First-principles data

[transition-state theory on RPBE with r²SCAN+rVV10's prefactor] a single Cu adatom on Cu(110) under 1.5% of biaxial compression (remark: not checked against measurements): rate per path of hopping in the easiest direction (25 °C) = 4.6e+07 s⁻¹, rate per path of hopping in the easiest direction (100 °C) = 4.1e+08 s⁻¹, rate per path of hopping in the easiest direction (250 °C) = 5e+09 s⁻¹, rate per path of hopping in the easiest direction (400 °C) = 2e+10 s⁻¹
[transition-state theory on PBEsol] Ru monomer on a pseudomorphic Co monolayer supported on Ru(0001) (remark: not checked against measurements; the adatom is metastable, as it's lower once it enters or rearranges the surface; a lower route may have been missed; it's partly embedded in the top layer; functionals disagree on its spin; the added element's arrangement is assumed): rate per path of hopping in the easiest direction (25 °C) = 8400 s⁻¹, rate per path of hopping in the easiest direction (100 °C) = 500000 s⁻¹, rate per path of hopping in the easiest direction (250 °C) = 5.4e+07 s⁻¹, rate per path of hopping in the easiest direction (400 °C) = 7.1e+08 s⁻¹